Calculated properties

PBE0-D3(BJ) run on gaseous AlH3(AsH3) finished: coordination bond length Al-H, central atom to ligand = 1.594 Å, coordination bond length Al-As, central atom to ligand = 2.627 Å, IAO charge on the central Al = 0.41 e, Bader charge of the central Al atom = 2.21 e
ωB97M-V//ωB97X-D3(BJ) run on splitting of a free AlF2(NH2) molecule into neutral AlF(NH2) and F fragments (remark: not checked against measurements) finished: bond dissociation energy at 0 K = 6.82 eV
a mean-field microkinetic model on rev-vdW-DF2 (worse than guessing on published processes) run on thermal ALD of NiSi on Ni/Si-terminated NiSi(111) from Ni(CH2CHCH2)Cp, then SiH3Cl, doses: 10 Pa for 2 s then 100 Pa for 10 s, with 5 s purges (remark: this model missed its lab check; the model has no sink for the precursor's carbon, so any that stays limits growth; no growth of NiSi, with solid C favoured; that may be false, as this functional puts deposition too far uphill; not yet steady) finished: net areal density of Ni atoms added per cycle at 200 °C = 0.015 atoms/nm², net areal density of Si atoms added per cycle at 200 °C = 0.028 atoms/nm², net areal density of Ni atoms added per cycle at 300 °C = 0.0076 atoms/nm², net areal density of Si atoms added per cycle at 300 °C = 0.017 atoms/nm²
ωB97M-V without VV10//ωB97X-D3(BJ) run on gaseous Mo(NtBu)F2, name: (tert-butylimido)difluoromolybdenum finished: permanent electric dipole moment = 3.59 D
HSE06 on r²SCAN geometries run on reduced-density amorphous InGaZnO4 (ρ = 4.75 g cm⁻³), In atom (with a share of the trapped electrons; neighbours O at 2.17, 2.30 and 2.51 Å; nearest metal Zn at 3.14 Å; 3.22 Å from the defect) at an O vacancy holding one H (charge -1; as H on metal; the missing O was bonded to 2 In, 1 Ga and 1 Zn; nearest metals Zn at 2.1 Å, Ga at 2.2 Å, In at 2.6 Å, Ga at 3.2 Å and In at 3.2 Å) (remark: such values missed their lab check, which had only other elements; a learned potential made the glass; it may ionize in a larger cell; metals trap two of the electrons, and in HSE06 such forms are almost never as stable as charge +1; includes a lasting rearrangement of the glass) finished: C_Q(¹¹⁵In) = -278 MHz, asymmetry ηQ of the quadrupole coupling tensor = 0.63
HSE06-D3(BJ)//r²SCAN+rVV10 run on α-cristobalite SiO2(101) with 4.9 Si-H per nm², etch step (*O)3SiH + HCl(g) → (*O)3SiCl + H2(g) (HCl replacing H), in-plane cell area of 1.63 nm² (remark: r2SCAN+rVV10 missed its lab check on barriers) finished: activation barrier relative to the adsorbed reactants = 1.78 eV, energy of the transition state with respect to the infinitely separated reactants = 1.51 eV, ΔE‡_rev (adsorbed products → TS) = 2.49 eV, largest forward energy span between any two states of the reaction profile, including desorption = 1.78 eV
r²SCAN-D4//ωB97X-D3(BJ) run on gas-phase dissociative ionization e⁻ + Ru(EtCp)(CO) → Ru(CO)⁺ + EtCp + 2 e⁻ (remark: not checked against measurements) finished: thermodynamic energy threshold E_thr at 0 K = 11.31 eV
transition-state theory with Eckart tunneling on PW6B95-D3(BJ)//ωB97X-D3(BJ) run on oxidative addition Rh(CH2CHCH2)(CO)2(g) + H2O(g) → RhH(CH2CHCH2)(OH)(CO)2(g) (remark: the same calculation in ωB97M-V missed its lab check on rates; may be far slower at low pressure) finished: log10 of the bimolecular rate constant in cm³/(molecule·s) at 100 °C (high-pressure limit) = -39.2, log10 of the bimolecular rate constant in cm³/(molecule·s) at 200 °C (high-pressure limit) = -33.7, log10 of the bimolecular rate constant in cm³/(molecule·s) at 300 °C (high-pressure limit) = -30.2, log10 of the bimolecular rate constant in cm³/(molecule·s) at 400 °C (high-pressure limit) = -27.6
RPBE//rev-vdW-DF2 run on iridium monoboride in Cmcm, No. 63 (remark: not checked against measurements) finished: ΔfH at T = 298 K within the harmonic approximation = -0.243 eV/atom
r²SCAN run on a-InZnO (In:Zn = 1:1), Zn atom (with a share of the trapped electrons; neighbours O at 2.01, 2.03 and 2.04 Å; nearest metal Zn at 2.71 Å; 4.76 Å from the defect) at interstitial H (charge -1; as a hydroxyl; nearest metals In at 2.6 Å, In at 2.7 Å, In at 2.7 Å, Zn at 2.9 Å and Zn at 3.1 Å) (remark: a learned potential made the glass; metals trap two of the electrons, and in HSE06 such forms are almost never as stable as charge +1; includes a lasting rearrangement of the glass) finished: s-electron gain inside the atomic sphere vs. the same atom with no defect = 0.06
HSE run on silicon dangling bond back-bonded to three oxygen atoms near the interface of SiO2 with Si(001), a-SiO2 side of interface 1, d = 3.1 Å (remark: one site in one model; one charge is only metastable; this method missed its lab check) finished: Fermi energy relative to the Si VBM at which charge states 0 and -1 are equally stable = 1.52 eV, trap depth below the Si conduction band, 0/-1 transition = -0.39 eV, (0/-1) charge transition level above the VBM of amorphous SiO2 = 5.17 eV, EC − Et (0/-1, a-SiO2) = 2.30 eV
RPBE at r²SCAN's lattice run on wurtzite ZnO in P63mc, interstitial O, charge 0, C1 but nearly Cs symmetry, local vibrational mode: the 3rd highest of 4, an asymmetric Zn-O-Zn stretch (remark: its lab check passed, but had no case like this; may lie within the host's longitudinal optical band) finished: ω_harm = 587 cm^-1
a collision-limit estimate on ωB97M-V//PBE0-D3(BJ) run on gas-phase reaction [WBr5]2 → 2 WBr5 (remark: not checked against measurements; a ground state's spin is unsure; spin-orbit coupling is treated only roughly; at the collision or kT/h limit) finished: log10 of an upper bound on the high-pressure rate constant in s⁻¹ at 200 °C = 13.0, log10 of an upper bound on the high-pressure rate constant in s⁻¹ at 300 °C = 13.1
HSE06 on r²SCAN geometries run on amorphous In-Ga-Zn oxide (In:Ga:Zn = 1:2:1), O atom (bonded to 2 In and 1 Ga at 1.86 to 2.07 Å), defect-free, quenched sample 4 (remark: such values missed their lab check; a learned potential made the glass) finished: ¹⁷O quadrupolar coupling constant C_Q = 5.50 MHz
ωB97X-D3(BJ) run on the gas-phase ligand exchange MoCp2Cl2 + AlH3 → MoHCp2Cl + AlH2Cl finished: 298 K reaction entropy at 1 bar = 4.5 J/(mol K), change in zero-point energy on reaction = 6.5 kJ mol⁻¹
r²SCAN run on In-Ga-Zn oxide (amorphous, 1:3:6 metal atomic ratio), O atom (bonded to 1 Ga and 2 Zn at 1.83 to 1.92 Å), sample 1, generated by quenching, no defect introduced (remark: such values missed their lab check; a learned potential made the glass) finished: ¹⁷O quadrupolar coupling constant C_Q = 4.42 MHz, asymmetry ηQ of the quadrupole coupling tensor = 0.32
HSE run on the Σ37 (610)[001] symmetric tilt grain boundary in diamond-cubic Si (remark: not checked against measurements) finished: W_sep = 2.39 J/m2
r²SCAN+rVV10 run on Fe-doped wurtzite GaN with Fe on 8.33% of cation sites, cell and ions relaxed to zero stress, single Ga44Fe4N48 SQS cell (remark: not checked against measurements) finished: open-circuit longitudinal sound velocity along the c axis = 8.07 km/s
r²SCAN+rVV10 run on W(110) with a terrace Br density of 0.9 per nm², etch step *WBr2 + *Br → WBr3(g) (the W is an adatom, and takes Br from the terrace), cell area 1.13 nm² (remark: not checked against measurements) finished: ΔEr for forming the adsorbed products, before they desorb = 1.16 eV
r²SCAN+rVV10 run on Ca and Ti co-doped wurtzite AlN (8.33% and 8.33% of cation sites, respectively), film orientation (0001), +3% biaxial strain, Al40Ca4Ti4N48 simulation cell, one quasi-random structure finished: average Born dynamical charge of N transverse to the c axis = -2.63 e, average cc component of the Born effective charge tensor of N = -2.85 e
B2GP-PLYP-D3(BJ)//ωB97X-D3(BJ) run on the gas-phase dissociative ionization e⁻ + BEtCl2 → BCl2 + C2H5⁺ + 2 e⁻ (remark: not checked against measurements) finished: thermodynamic energy threshold E_thr at 0 K = 12.40 eV
optB88-vdW//rev-vdW-DF2 run on the reaction SiHI* → SiH* + I* on Si-terminated C54-TiSi2(111) (remark: not checked against measurements) finished: reaction energy with each species adsorbed separately = -0.02 eV
transition-state theory on HSE06-D3(BJ)//r²SCAN+rVV10 run on amorphous Si3N4 with 4.3 NH2 and 4.3 NH per 100 Å² of surface, dicarbonyl(methylcyclopentadienyl)(nitrosyl)molybdenum adsorbed on a full inhibitor layer of acetylacetone (enol) (bound by Hacac + NH2* → C5H7O2* + NH3; 3.4 per nm²), supercell area of 1.16 nm² (remark: not checked against measurements; one patch of a glass that a learned potential made; the slab has a lower form; with estimated vibrations) finished: Arrhenius E_des for intact molecular desorption at 250 °C = 0.53 eV, base-10 logarithm of the rate constant for desorption of the intact molecule in s⁻¹ at 150 °C = 11.5, base-10 logarithm of the rate constant for desorption of the intact molecule in s⁻¹ at 250 °C = 12.7
r²SCAN+rVV10 run on bare Cu(111) surface, reaction Zr(NMe2)4 → C8H23N4Zr* + H* (by C-H scission; Zr(NMe2)4 = tetrakis(dimethylamido)zirconium) at a full inhibitor layer of acetic acid (bound by AcOH → C2H3O2* + ½ H2; 6.7 per nm²), less one molecule per cell,, supercell area of 1.48 nm² (remark: an unconfirmed saddle; the inhibitors move aside, over an unknown barrier) finished: QTAIM charge of the reacting Cu atom at the transition state = 0.05 e, QTAIM charge of the reacting C atom at the transition state = 0.54 e, QTAIM charge of the reacting H atom at the transition state = -0.17 e
a collision-limit estimate on ωB97M(2)//PBE0-D3(BJ) run on gas-phase reaction GaH2Br → GaHBr + H (remark: not checked against measurements) finished: log10 of an upper bound on the high-pressure rate constant in s⁻¹ at 200 °C = -19.2, log10 of an upper bound on the high-pressure rate constant in s⁻¹ at 300 °C = -12.9, log10 of an upper bound on the high-pressure rate constant in s⁻¹ at 400 °C = -8.5
r²SCAN+rVV10 run on isolated slab with 6 metal-atom layers built from bulk antipolar Pbca HfO2 in the (100) orientation, 2 O removed from each face of the 26 Å² slab cell with 2 F added for each one, indexed using cell edges of 10.0, 5.2 and 5.0 Å (remark: not checked against measurements) finished: surface stress f along the 5.04 Å cell axis (f > 0 for tension) = 1.22 N/m, surface stress σs perpendicular to the 5.04 Å cell vector (negative if compressive) = 2.36 N/m, unsigned shear surface stress along the cell's 5.04 Å side = 0.00 N/m
RPBE//rev-vdW-DF2 run on CHC adlayer on the Si-terminated Mo3Si(110) surface, A = 1.35 nm² (remark: not checked against measurements; the surface itself rearranges) finished: mean energy of formation per adsorbate from CH4(g) and H2(g) at 7.4 per nm² = 3.70 eV, mean energy of formation per adsorbate from CH4(g) and H2(g) at 8.1 per nm² = 3.82 eV, mean energy of formation per adsorbate from CH4(g) and H2(g) at 8.9 per nm² = 3.94 eV, mean energy of formation per adsorbate from CH4(g) and H2(g) at 11.8 per nm² = 4.17 eV
LAK on r²SCAN geometries run on a-InZnO (In:Zn = 1:3), O atom (bonded to 1 In and 3 Zn at 1.96 to 2.23 Å), sample 4, generated by quenching, no defect introduced (remark: such values missed their lab check; a learned potential made the glass) finished: ¹⁷O quadrupolar coupling constant C_Q = -1.70 MHz
transition-state theory with Eckart tunneling on ωB97M-V//ωB97X-D3(BJ) run on gas-phase oxidative addition Ir(C2H4)Cp + CH3CH2I → Ir(C2H4)(C2H5)CpI (remark: this method missed its lab check on rates; may be far slower at low pressure; backside and radical paths weren't searched) finished: log10 of the bimolecular rate constant in cm³/(molecule·s) at 100 °C (high-pressure limit) = -17.9, log10 of the bimolecular rate constant in cm³/(molecule·s) at 200 °C (high-pressure limit) = -17.4, log10 of the bimolecular rate constant in cm³/(molecule·s) at 300 °C (high-pressure limit) = -17.0, log10 of the bimolecular rate constant in cm³/(molecule·s) at 400 °C (high-pressure limit) = -16.7
r²SCAN on r²SCAN+rVV10 geometries run on pristine Ta(110), Al atom (bonded to 4 Ta of the surface) of reacted AlCl3 (split into Al (on Ta) and 3 × Cl (on Ta)), adsorbed at a surface density of 0.81 × 10¹⁴ per cm² (remark: other products may be lower) finished: ground-state Bader charge of Al = 0.20 e, Al Bader charge (core-hole state, incl. hole charge) = -0.70 e, core-hole-induced increase in the adsorbate's Bader electron count (overestimates CT) = 1.87
CCSD(T)//ωB97X-D3(BJ) run on ion-pair production in the gas phase (e + GeH(NH2)2 → GeH(NH2)⁺ + NH2⁻ + e) (remark: not checked against measurements) finished: thermodynamic energy threshold E_thr at 0 K = 9.85 eV
optB88-vdW//rev-vdW-DF2 run on CH2CH* → CH2C* + H* on Ru/Si-terminated RuSi(110) with the CsCl structure (remark: not checked against measurements) finished: reaction energy with each species adsorbed separately = 0.03 eV